Within r2SCAN with HSE06 band edges, the point defect N<sub>O</sub> in Bi<sub>2</sub>CaO<sub>4</sub> (#12) (Wyckoff 4i, at 0.18 0 0.32 in direct coordinates) is found to have a transition level ε(0/−) measured from the VBM of 1.30 eV and a transition level ε(0/−) measured down from the CBM of 1.62 eV.
Within DFT-HSE06, the point defect H<sub>i</sub> in AlBCaO<sub>4</sub> (#37) is found to have a transition level ε(+/−) measured from the VBM of 4.48 eV and a transition level ε(+/−) measured down from the CBM of 2.10 eV.
Within DD-RSH-CAM, the point defect N<sub>Ga</sub> in Al<sub>2</sub>GaN<sub>3</sub> (#9) is found to have a transition level ε(−/2−) measured from the VBM of 4.63 eV and a transition level ε(−/2−) measured down from the CBM of 0.72 eV.
Within DFT-HSE06, interstitial H in Cd2TeSe (P-4m2) is found to have a transition level ε(+/0) measured from the VBM of 1.34 eV and a transition level ε(+/0) measured down from the CBM of 0.01 eV.
Within DD-RSH-CAM, Li on Zn's site in BaZnP2O7 (P-1) (remark: further charges may be stable) is found to have a transition level ε(0/−) measured from the VBM of 2.42 eV and a transition level ε(0/−) measured down from the CBM of 6.55 eV.
The point defect Be<sub>i</sub> in BeMgO<sub>2</sub> (#33) was studied in DFT-HSE06 (remark: further charges may be stable), where its transition level ε(2+/+) measured from the VBM equals 5.39 eV, its transition level ε(2+/+) measured down from the CBM equals 1.16 eV, its transition level ε(+/0) measured from the VBM equals 5.52 eV and its transition level ε(+/0) measured down from the CBM equals 1.04 eV.
Co on Mg's site in MgZnTe2 (P-4m2) was studied in r2SCAN+rVV10 with HSE06 band edges (remark: further charges may be stable), where its transition level ε(0/−) measured from the VBM equals 1.84 eV and its transition level ε(0/−) measured down from the CBM equals 0.70 eV.
The point defect Al<sub>Zn</sub> in CdS<sub>2</sub>Zn (#26) was studied in DFT-HSE06, where its transition level ε(+/0) measured from the VBM equals 2.58 eV and its transition level ε(+/0) measured down from the CBM equals 0.03 eV.
The point defect Zn<sub>Te</sub> in BeTe<sub>2</sub>Zn (#31) (site at 0 0.1 0.38, multiplicity 2, Wyckoff letter a) was studied in DFT-HSE06, where its transition level ε(2+/+) measured from the VBM equals 0.51 eV, its transition level ε(2+/+) measured down from the CBM equals 2.06 eV, its transition level ε(+/0) measured from the VBM equals 0.89 eV, its transition level ε(+/0) measured down from the CBM equals 1.68 eV, its transition level ε(0/−) measured from the VBM equals 1.29 eV and its transition level ε(0/−) measured down from the CBM equals 1.28 eV.
O vacancy in C9H7NO4Zn (C2/c) (site 8f at 0.06 0.1 0.57) was studied in r2SCAN+rVV10 with HSE06 band edges, where its transition level ε(2+/+) measured from the VBM equals 0.58 eV, its transition level ε(2+/+) measured down from the CBM equals 4.11 eV, its transition level ε(+/0) measured from the VBM equals 2.01 eV, its transition level ε(+/0) measured down from the CBM equals 2.68 eV, its transition level ε(0/−) measured from the VBM equals 4.17 eV and its transition level ε(0/−) measured down from the CBM equals 0.52 eV.
The point defect Sn<sub>i</sub> in S<sub>3</sub>SnSr (#62) was studied in r2SCAN with HSE06 band edges (remark: further charges may be stable), where its transition level ε(+/0) measured from the VBM equals 1.40 eV and its transition level ε(+/0) measured down from the CBM equals 0.21 eV.
Within DFT-HSE06, Sn on Ga's site in Ga2Te3 (Cc) (site 4a at 0.03 0.25 0.5) (remark: further charges may be stable) is found to have a transition level ε(+/−) measured from the VBM of 0.86 eV and a transition level ε(+/−) measured down from the CBM of 0.48 eV.